Calculated properties

Compound, Space group, Case, Theory, Remark, Result
LiPdH, P4/mmm, -, PBEsol + Boltzmann transport with electron-phonon scattering, the same calculation in r2SCAN missed its lab check on Hall coefficients for a constant mean free path, "normal Hall coefficient at 295 K (low field along a, negative for n-type conduction) -3.14 ×10⁻¹⁰ m³/C; ordinary Hall coefficient R_0 in the low-field limit (T = 295 K, H ∥ c, negative for electrons) 1.38 ×10⁻¹⁰ m³/C; ordinary R_H at 295 K (low-field limit, directional average, negative if electron-like) -1.63 ×10⁻¹⁰ m³/C; phonon-limited Hall mobility at 295 K from direction-averaged transport coefficients 24 cm²/(V s)"
gaseous AlBr, -, name: aluminium monobromide, B2GP-PLYP-D3(BJ)//ωB97X-D3(BJ), not checked against measurements, EA_vert 0.11 eV; adiabatic electron affinity E_ea 0.22 eV; anion vertical electron detachment energy (VEDE) 0.31 eV
rhombohedral Ca-Cu-Al compound Ca3Cu2Al7, R-3m, r2SCAN-relaxed structure, HSE06 + Boltzmann transport with a constant relaxation time, the same calculation in r2SCAN missed its lab check on Hall coefficients for a constant mean free path, "normal Hall coefficient at 295 K (low field along a, negative for n-type conduction) 0.083 ×10⁻¹⁰ m³/C; ordinary Hall coefficient R_0 in the low-field limit (T = 295 K, H ∥ c, negative for electrons) 2.42 ×10⁻¹⁰ m³/C; ordinary R_H at 295 K (low-field limit, directional average, negative if electron-like) 0.862 ×10⁻¹⁰ m³/C"
"SiCl3I(ads) → SiCl2I(ads) + Cl(ads) on Si-terminated RhSi(011) (MnP type, axes b < a < c)", -, -, rev-vdW-DF2, further bonds break past the saddle, "Si-Cl bond length in the transition state (breaking bond) 2.30 angstrom; rigid-slab imaginary frequency at the first-order saddle point, given as a positive number 37 cm⁻¹; net Bader charge of the adsorbate at the transition state -0.46 e; ZPE(TS) − ZPE(reactant state) -0.04 eV"
cubic Os-Al compound OsAl, Pm-3m, "H at a vacancy trap on the Al sublattice, H coordinated by 1 Os and 3 Al, one Os atom displaced from its own site onto the Al sublattice", r²SCAN, -, shortest H-Os interatomic distance 1.66 angstrom; shortest H-Al interatomic distance 2.13 angstrom; off-center displacement of H from the vacancy at the nearest ideal Os site 1.31 angstrom
bare TiN(100) surface, -, "bis(ethylcyclopentadienyl)ruthenium adsorbed on a full inhibitor layer of butylamine (bound by BuNH2 → C4H10N* + ½ H2; 5.6 per nm²), less one molecule per cell,, slab cell with a surface area of 1.78 nm²", transition-state theory on r2SCAN+rVV10, not checked against measurements; with estimated vibrations, Arrhenius activation energy for molecular desorption (250 °C) 0.78 eV; log10 of the attempt frequency for molecular desorption in s⁻¹ at 250 °C 18.2; log10 of the rate coefficient for molecular desorption in s⁻¹ at 150 °C 8.9; log10 of the rate coefficient for molecular desorption in s⁻¹ at 250 °C 10.7; log10 of the rate coefficient for molecular desorption in s⁻¹ at 350 °C 11.9
"calcium- and silicon-codoped wurtzite Al0.75Sc0.25N, with 2.08% and 2.08% of cation sites occupied, respectively", -, "fully relaxed Al34Sc12SiCaN48 supercell, one special quasi-random structure", r2SCAN+rVV10, -, ECN of Al 4.0; mean bond length around Al 1.902 angstrom; ECN of Sc 4.0; mean bond length around Sc 2.073 angstrom; ECN of Ca 4.0; mean bond length around Ca 2.239 angstrom
"H adsorbed on clean Pt(111), coverage 22.5 nm⁻²", -, "removal of one surface atom as PtH3(g), A = 0.80 nm² per surface cell", rev-vdW-DF2//r2SCAN+rVV10, "not checked against measurements; a rebuilt layer, which a real surface needn't reach; an upper bound", "E_removal (easiest site found, any ligands from the surface) 3.66 eV"
the gas-phase dissociation CHF2CHF⁻ (in loosely held pieces) → C2HF3 + H⁻, -, "parent molecule: 1,2,2-trifluoroethyl radical", ωB97M-V//ωB97X-D3(BJ), not checked against measurements, reaction energy for dissociation at 0 K 2.92 eV
gas-phase dissociation EtCOMe⁺ → CH3CHC(O)CH3⁺ (rearranged) + H, -, parent molecule: 2-butanone, ωB97M-V//ωB97X-D3(BJ), not checked against measurements, reaction energy for dissociation at 0 K 1.35 eV
cubic RuAl (ruthenium aluminide), Pm-3m, "step edge parallel to [1-11] between (110) terraces, stepped (4 3 -1) face without reconstruction, monolayer steps, 8.5 Å terrace width, 8-coordinate Ru atom counting bonds up to 3.09 Å", PBEsol, -, outward displacement from the bulk position normal to the vicinal surface -0.19 angstrom; mean bond strain with respect to the bulk crystal -2.7 %; centre of the occupied d band (ε_d − E_F) -1.86 eV
tetragonal barium titanate, P4mm, cobalt-on-barium substitution, DD-RSH-CAM, the perfect host is probably unstable at 0 K; less sure for a partly filled d or f shell; the carriers may be the host's own; a charge may not be stable; this method missed its lab check, transition level ε(3+/1+) measured from the VBM 0.93 eV; transition level ε(3+/1+) measured down from the CBM 3.41 eV